DFT results

| crystal | system | functional | remark | result |
|---|---|---|---|---|
| amorphous In-Ga-Zn oxide (In:Ga:Zn = 1:1:2) | O atom (bonded to 2 Ga and 1 Zn at 1.82 to 1.97 Å), defect-free, quenched sample 5 | r2SCAN with semicore states | such values missed their lab check; a learned potential made the glass | ¹⁷O C_Q 5.82 MHz |
| a-InGaZnO (In:Ga:Zn = 1:3:2) | O atom (bonded to 2 In and 1 Ga; 3.19 Å from the defect) at an O vacancy holding one H (charge -1; as H on metal; the missing O was bonded to 1 In, 1 Ga and 1 Zn; nearest metals Zn at 1.5 Å, Ga at 1.6 Å, In at 2.4 Å, Ga at 3.1 Å and Zn at 3.3 Å) | LAK on r2SCAN geometries | such values missed their lab check; a learned potential made the glass; the structure isn't a minimum in HSE06; metals trap two of the electrons, and in HSE06 such forms are almost never as stable as charge +1 | ¹⁷O C_Q 4.72 MHz |
| a-InGaZnO (In:Ga:Zn = 2:1:2) | O atom (bonded to 2 In and 2 Zn; 2.63 Å from the defect) at an O vacancy holding one H (charge -1; as H on metal; the missing O was bonded to 3 In and 1 Ga; nearest metals Ga at 1.6 Å, In at 2.2 Å, In at 2.4 Å, In at 2.5 Å and Ga at 3.4 Å) | LAK on r2SCAN geometries | such values missed their lab check; a learned potential made the glass; it may ionize in a larger cell; metals trap two of the electrons, and in HSE06 such forms are almost never as stable as charge +1; includes a lasting rearrangement of the glass | ¹⁷O C_Q -1.66 MHz |
| amorphous In-Ga-Zn oxide (In:Ga:Zn = 2:2:1) | O atom (bonded to 3 In at 2.06 to 2.10 Å), defect-free, quenched sample 1 | DFT (r2SCAN) | such values missed their lab check; a learned potential made the glass | ¹⁷O C_Q 4.92 MHz; quadrupolar asymmetry parameter ηQ 0.40 |